Simulation summary

crystal  space group  case  functional  remark  change in unrelaxed cleavage energy per V atom with respect to the pristine crystal [eV]  peak cohesive stress in unrelaxed cleavage, approximated by the stress at r2SCAN's peak-stress opening [GPa]  relative change in peak traction compared with the pure crystal, estimated at the r2SCAN peak opening [%]
cubic Mo  Im-3m  (100) cleavage with V replacing Mo atoms at the fracture plane, 2.52 V per nm² or 1 per 4 primitive cells of the plane, neutral cell, cut between atomic planes 1.58 Å apart  PBEsol on rescaled r²SCAN geometries  not checked against measurements; may be of another magnetic state  0.04  43.4  2.9